DFT results

Crystal, Symmetry, System, Theory, Length of the most stretched In–P bond at 38.5% shear strain [Å], Length of the most stretched In–P bond at 42% shear strain [Å]
InP, F-43m, "ordered alloy with Ga on 1 of 8 In sites, neutral In7GaP8 cell of symmetry F-43m, in shear on (111) along [11-2], other stresses relaxed", DFT (r2SCAN), 2.702, 2.728